Ga2AuPt [P-3m1, no. 164], neutral platinum vacancy defect, vs. pure elements, 36 atoms/cell by PET-OMat-S (machine-learned potential) => E_f 1.46 eV
Sn4S5Te3 [P3m1, no. 156], neutral tin vacancy defect (site 1 of 4), vs. pure elements, 36 atoms/cell by r2SCAN+D3(BJ) => E_f 5.05 eV
Pt3W [Pmmn, no. 59], neutral tungsten vacancy defect, tungsten-rich, 32 atoms/cell by DFT-r2SCAN => E_f 1.75 eV
magnesium pyrovanadate [C2/m, no. 12], neutral oxygen vacancy defect (4-fold site), vs. pure elements, 33 atoms/cell by DFT-HSE06 => E_f 3.41 eV